Within r²SCAN+rVV10, one He atom in sp²-bonded a-BN (lowest-energy interstitial site of one cell, centre 3.08 Å from the nearest pristine host atom, shortest contact with the host He···B 3.08 Å, static configuration) (remark: the glass is a bond-switching model) is found to have a guest harm. vib. freq. (highest, glass fixed) of 80 1/cm.
One CH4 molecule in a-C:H (36 at.% H, C₉₆H₅₄) (static geometry at the minimum-energy site of one simulation cell, centre 2.32 Å from the closest atom of the guest-free glass, closest contact H···H = 1.84 Å) was studied in r²SCAN+rVV10 (remark: the glass is a bond-switching model), where its 7th highest harmonic normal-mode frequency of the gas species with the glass network fixed equals 1340 1/cm, its 8th highest harmonic normal-mode frequency of the gas species with the glass network fixed equals 1320 1/cm, its 9th highest harmonic normal-mode frequency of the gas species with the glass network fixed equals 1320 1/cm, its 10th highest harmonic normal-mode frequency of the gas species with the glass network fixed equals 430 1/cm, its 11th highest harmonic normal-mode frequency of the gas species with the glass network fixed equals 380 1/cm and its 12th highest harmonic normal-mode frequency of the gas species with the glass network fixed equals 310 1/cm.
Within r²SCAN+rVV10, one CH4 molecule in organosilicate glass (SiCOH) with one methyl group to each Si (modelled as Si22C22O33H66) (at one cell's bottleneck, centred 1.79 Å from the nearest atom of the undisturbed glass, closest contact H to O 2.25 Å, at the transition state) (remark: the glass is a bond-switching model; one of the path's saddles is unconfirmed, so the barrier may be too low; a lower path may be missing) is found to have a 13th highest harmonic normal-mode frequency of the gas species with the glass network fixed of 190 1/cm and a 14th highest harmonic normal-mode frequency of the gas species with the glass network fixed of 150 1/cm.
One Ar atom in Al₃O₃N in the amorphous state (lowest-energy interstitial site of one cell, centre 2.48 Å from the nearest pristine host atom, shortest contact with the host Ar···O 2.71 Å, static configuration) was studied in r²SCAN+rVV10 (remark: a learned potential made the glass), where its guest harm. vib. freq. (highest, glass fixed) equals 240 1/cm, its 2nd highest harmonic frequency from the guest-only partial Hessian equals 180 1/cm and its 3rd highest harmonic frequency of the guest (host atoms fixed) equals 100 1/cm.
One H2 molecule in bond-switch-generated a-SiO₂ of normal density (at the top of the barrier in one periodic cell's bottleneck, closest contact 2.58 Å between H of the gas and O of the glass, opening centred 2.53 Å from the nearest atom of the undisturbed structure) was studied in r²SCAN+rVV10 (remark: the glass is a bond-switching model), where its guest harm. vib. freq. (highest, glass fixed) equals 4420 1/cm, its 2nd highest harmonic frequency from the guest-only partial Hessian equals 520 1/cm, its 3rd highest harmonic frequency of the guest (host atoms fixed) equals 210 1/cm and its 4th highest harmonic normal-mode frequency of the gas species with the glass network fixed equals 190 1/cm.
Within r²SCAN+rVV10, one Kr atom in Si₂N₂O in the amorphous state (lowest-energy interstitial site of one cell, centre 2.63 Å from the nearest pristine host atom, shortest contact with the host Kr···O 2.82 Å, static configuration) (remark: a learned potential made the glass) is found to have a guest harm. vib. freq. (highest, glass fixed) of 130 1/cm, a 2nd highest harmonic frequency from the guest-only partial Hessian of 110 1/cm and a 3rd highest harmonic frequency of the guest (host atoms fixed) of 80 1/cm.
Within r²SCAN+rVV10, one NO molecule in a-Si:H with 10 at.% H (H₁₂Si₁₀₈ model) (lowest-energy interstitial site of one cell, centre 2.22 Å from the nearest pristine host atom, shortest contact with the host N···H 2.40 Å, static configuration) (remark: a learned potential made the glass; the search can miss sites where the gas takes an electron or reacts; for the intact gas, which may also react with the glass) is found to have a guest harm. vib. freq. (highest, glass fixed) of 1850 1/cm, a 2nd highest harmonic frequency from the guest-only partial Hessian of 230 1/cm, a 3rd highest harmonic frequency of the guest (host atoms fixed) of 160 1/cm, a 4th highest harmonic normal-mode frequency of the gas species with the glass network fixed of 150 1/cm, a 5th highest harmonic normal-mode frequency of the gas species with the glass network fixed of 80 1/cm and a 6th highest harmonic normal-mode frequency of the gas species with the glass network fixed of 50 1/cm.
Within r²SCAN+rVV10, one HF molecule in 7 at.% F-doped silica glass (SiOF) modeled as Si₃₆F₈O₆₈ (transition state at a single cell's bottleneck: centre to nearest atom of the empty glass 2.34 Å, ring composition 13 Si and 13 O, shortest guest–glass separation H···O 1.80 Å) (remark: the glass is a bond-switching model) is found to have a guest harm. vib. freq. (highest, glass fixed) of 3780 1/cm, a 2nd highest harmonic frequency from the guest-only partial Hessian of 570 1/cm, a 3rd highest harmonic frequency of the guest (host atoms fixed) of 550 1/cm, a 4th highest harmonic normal-mode frequency of the gas species with the glass network fixed of 210 1/cm and a 5th highest harmonic normal-mode frequency of the gas species with the glass network fixed of 160 1/cm.
One CO2 molecule in CH₂-bridged OSG (SiCOH) with CH₂ at 25% of the bridging sites (modeled as Si₃₂C₁₆O₄₈H₃₂) (lowest-energy interstitial site of one cell, centre 2.76 Å from the nearest pristine host atom, shortest contact with the host O···H 2.62 Å, static configuration) was studied in r²SCAN+rVV10 (remark: the glass is a bond-switching model), where its guest harm. vib. freq. (highest, glass fixed) equals 2410 1/cm, its 2nd highest harmonic frequency from the guest-only partial Hessian equals 1350 1/cm, its 3rd highest harmonic frequency of the guest (host atoms fixed) equals 640 1/cm, its 4th highest harmonic normal-mode frequency of the gas species with the glass network fixed equals 630 1/cm, its 5th highest harmonic normal-mode frequency of the gas species with the glass network fixed equals 160 1/cm and its 6th highest harmonic normal-mode frequency of the gas species with the glass network fixed equals 90 1/cm.
One CH4 molecule in amorphous Si4O5N2 (at one cell's bottleneck, in a ring of 6 Si, 1 N and 5 O atoms, centred 1.97 Å from the nearest atom of the undisturbed glass, closest contact H to N 2.04 Å, at the transition state) was studied in r²SCAN+rVV10 (remark: a learned potential made the glass), where its 7th highest harmonic normal-mode frequency of the gas species with the glass network fixed equals 1430 1/cm, its 8th highest harmonic normal-mode frequency of the gas species with the glass network fixed equals 1340 1/cm, its 9th highest harmonic normal-mode frequency of the gas species with the glass network fixed equals 1300 1/cm, its 10th highest harmonic normal-mode frequency of the gas species with the glass network fixed equals 690 1/cm, its 11th highest harmonic normal-mode frequency of the gas species with the glass network fixed equals 540 1/cm and its 12th highest harmonic normal-mode frequency of the gas species with the glass network fixed equals 440 1/cm.
Within r²SCAN+rVV10, one NH3 molecule in hydrogenated amorphous silicon carbonitride (a-SiCN:H, 39 at.% H, Si₃₆N₂₂C₂₈H₅₄ cell) (lowest-energy interstitial site of one cell, centre 0.33 Å from the nearest pristine host atom, shortest contact with the host N···Si 1.80 Å, static configuration) (remark: the glass is a bond-switching model; bonds of the glass change) is found to have a 7th highest harmonic normal-mode frequency of the gas species with the glass network fixed of 1020 1/cm, a 8th highest harmonic normal-mode frequency of the gas species with the glass network fixed of 940 1/cm, a 9th highest harmonic normal-mode frequency of the gas species with the glass network fixed of 630 1/cm, a 10th highest harmonic normal-mode frequency of the gas species with the glass network fixed of 540 1/cm, a 11th highest harmonic normal-mode frequency of the gas species with the glass network fixed of 250 1/cm and a 12th highest harmonic normal-mode frequency of the gas species with the glass network fixed of 190 1/cm.
One HF molecule in borophosphosilicate glass with three B and two P to 14 Si (modelled as Si28B6P4O75) (at one cell's bottleneck, in a ring of 8 Si, 2 B and 10 O atoms, centred 2.28 Å from the nearest atom of the undisturbed glass, closest contact H to O 1.49 Å, at the transition state) was studied in r²SCAN+rVV10 (remark: the glass is a bond-switching model; for the intact gas, which may also react with the glass), where its guest harm. vib. freq. (highest, glass fixed) equals 3240 1/cm, its 2nd highest harmonic frequency from the guest-only partial Hessian equals 1040 1/cm, its 3rd highest harmonic frequency of the guest (host atoms fixed) equals 720 1/cm, its 4th highest harmonic normal-mode frequency of the gas species with the glass network fixed equals 320 1/cm and its 5th highest harmonic normal-mode frequency of the gas species with the glass network fixed equals 260 1/cm.
One CO molecule in amorphous SiO2 with one OH group to six Si (modelled as Si36O75H6) (at one cell's lowest site, centred 3.27 Å from the nearest atom of the undisturbed glass, closest contact C to O 3.13 Å, at rest) was studied in r²SCAN+rVV10 (remark: the glass is a bond-switching model), where its guest harm. vib. freq. (highest, glass fixed) equals 2190 1/cm, its 2nd highest harmonic frequency from the guest-only partial Hessian equals 140 1/cm, its 3rd highest harmonic frequency of the guest (host atoms fixed) equals 90 1/cm, its 4th highest harmonic normal-mode frequency of the gas species with the glass network fixed equals 80 1/cm, its 5th highest harmonic normal-mode frequency of the gas species with the glass network fixed equals 70 1/cm and its 6th highest harmonic normal-mode frequency of the gas species with the glass network fixed equals 50 1/cm.
Within r²SCAN+rVV10, one H2O molecule in H-containing amorphous SiBCN (8 at.% H, simulated as Si₂₈B₂₄N₅₄C₈H₁₀) (transition state at the bottleneck of one simulation cell, in a ring of 4 Si, 5 B and 9 N atoms, centered 1.78 Å from the nearest atom of the unperturbed glass, shortest contact O–H 1.86 Å) (remark: the glass is a bond-switching model; for the intact gas, which may also react with the glass; a lower path may be missing) is found to have a 7th highest harmonic normal-mode frequency of the gas species with the glass network fixed of 290 1/cm and a 8th highest harmonic normal-mode frequency of the gas species with the glass network fixed of 140 1/cm.
One H2O molecule in porous organosilicate glass (SiCOH) with a CH3:Si ratio of 2:3 (Si₂₇C₁₈O₄₅H₅₄ model) (lowest-energy interstitial site of one cell, centre 2.37 Å from the nearest pristine host atom, shortest contact with the host H···O 2.02 Å, static configuration) was studied in r²SCAN+rVV10 (remark: the glass is a bond-switching model), where its 7th highest harmonic normal-mode frequency of the gas species with the glass network fixed equals 150 1/cm and its 8th highest harmonic normal-mode frequency of the gas species with the glass network fixed equals 90 1/cm.
One CH4 molecule in H-containing amorphous SiOCN (11 at.% H, simulated as Si₄₀O₄₀N₁₈C₁₀H₁₄) (at one cell's bottleneck, in a ring of 8 Si, 1 C, 2 N and 5 O atoms, centred 2.04 Å from the nearest atom of the undisturbed glass, closest contact H to H 1.89 Å, at the transition state) was studied in r²SCAN+rVV10 (remark: the glass is a bond-switching model), where its 7th highest harmonic normal-mode frequency of the gas species with the glass network fixed equals 1350 1/cm, its 8th highest harmonic normal-mode frequency of the gas species with the glass network fixed equals 1340 1/cm, its 9th highest harmonic normal-mode frequency of the gas species with the glass network fixed equals 1320 1/cm, its 10th highest harmonic normal-mode frequency of the gas species with the glass network fixed equals 540 1/cm, its 11th highest harmonic normal-mode frequency of the gas species with the glass network fixed equals 340 1/cm and its 12th highest harmonic normal-mode frequency of the gas species with the glass network fixed equals 320 1/cm.
Within r²SCAN+rVV10, one CO molecule in hydrogenated amorphous SiC with 42 atomic percent hydrogen (simulated as Si₄₀C₄₄H₆₀) (at the top of the barrier in one periodic cell's bottleneck, closest contact 1.87 Å between C of the gas and H of the glass, opening centred 1.23 Å from the nearest atom of the undisturbed structure) (remark: the glass is a bond-switching model; for the intact gas, which may also react with the glass) is found to have a guest harm. vib. freq. (highest, glass fixed) of 2090 1/cm, a 2nd highest harmonic frequency from the guest-only partial Hessian of 310 1/cm, a 3rd highest harmonic frequency of the guest (host atoms fixed) of 240 1/cm, a 4th highest harmonic normal-mode frequency of the gas species with the glass network fixed of 230 1/cm and a 5th highest harmonic normal-mode frequency of the gas species with the glass network fixed of 160 1/cm.
Within r²SCAN+rVV10, one CH4 molecule in hydrogenated amorphous silicon carbonitride (a-SiCN:H, 21 at.% H, Si₄₆N₃₂C₂₆H₂₈ cell) (static geometry at the minimum-energy site of one simulation cell, centre 2.19 Å from the closest atom of the guest-free glass, closest contact H···H = 2.01 Å) (remark: the glass is a bond-switching model; for the intact gas, which may also react with the glass) is found to have a 13th highest harmonic normal-mode frequency of the gas species with the glass network fixed of 160 1/cm, a 14th highest harmonic normal-mode frequency of the gas species with the glass network fixed of 90 1/cm and a 15th highest harmonic normal-mode frequency of the gas species with the glass network fixed of 70 1/cm.
One Ne atom in HfSiO₄ in the amorphous state (saddle-point configuration at one model cell's migration bottleneck, inside a ring containing 4 Hf, 2 Si and 6 O, centre 1.99 Å from the nearest atom of the guest-free glass, minimum guest–host distance 2.41 Å (Ne–O)) was studied in r²SCAN+rVV10 (remark: a learned potential made the glass), where its guest harm. vib. freq. (highest, glass fixed) equals 290 1/cm and its 2nd highest harmonic frequency from the guest-only partial Hessian equals 160 1/cm.
Within r²SCAN+rVV10, one He atom in Ta₂O₅ in the amorphous state (transition state at a single cell's bottleneck: centre to nearest atom of the empty glass 1.8 Å, ring composition 5 Ta and 5 O, shortest guest–glass separation He···O 2.06 Å) (remark: a learned potential made the glass; the barrier is only a lower bound for its path) is found to have a guest harm. vib. freq. (highest, glass fixed) of 760 1/cm and a 2nd highest harmonic frequency from the guest-only partial Hessian of 440 1/cm.
Within r²SCAN+rVV10, one CH4 molecule in organosilicate glass (SiCOH) with one methyl group to three Si (modelled as Si30C10O55H30) (at one cell's lowest site, centred 2.55 Å from the nearest atom of the undisturbed glass, closest contact H to H 2.41 Å, at rest) (remark: the glass is a bond-switching model) is found to have a 13th highest harmonic normal-mode frequency of the gas species with the glass network fixed of 100 1/cm.
Within r²SCAN+rVV10, one Xe atom in phosphosilicate glass with one P to eight Si (modelled as Si32P4O74) (at one cell's lowest site, centred 3 Å from the nearest atom of the undisturbed glass, closest contact Xe to O 3.21 Å, at rest) (remark: the glass is a bond-switching model) is found to have a guest harm. vib. freq. (highest, glass fixed) of 80 1/cm, a 2nd highest harmonic frequency from the guest-only partial Hessian of 60 1/cm and a 3rd highest harmonic frequency of the guest (host atoms fixed) of 30 1/cm.
Within r²SCAN+rVV10, one Ne atom in amorphous Si₄₂C₁₀O₆₄ cell representing H-free SiOC with 9 at.% C (transition state at a single cell's bottleneck: centre to nearest atom of the empty glass 2.28 Å, ring composition 7 Si and 7 O, shortest guest–glass separation Ne···O 2.43 Å) (remark: the glass is a bond-switching model) is found to have a guest harm. vib. freq. (highest, glass fixed) of 240 1/cm and a 2nd highest harmonic frequency from the guest-only partial Hessian of 150 1/cm.
Within r²SCAN+rVV10, one H2 molecule in InGaZnO₄ in the amorphous state (transition-state geometry, one cell's bottleneck, ring composition 2 Ga, 1 In, 2 Zn, 5 O, center 1.55 Å from the nearest unperturbed host atom, shortest guest–host distance 1.86 Å (H–O)) (remark: a learned potential made the glass; bonds of the glass change; for the intact gas, which may also react with the glass) is found to have a guest harm. vib. freq. (highest, glass fixed) of 4060 1/cm, a 2nd highest harmonic frequency from the guest-only partial Hessian of 1080 1/cm, a 3rd highest harmonic frequency of the guest (host atoms fixed) of 870 1/cm, a 4th highest harmonic normal-mode frequency of the gas species with the glass network fixed of 750 1/cm and a 5th highest harmonic normal-mode frequency of the gas species with the glass network fixed of 440 1/cm.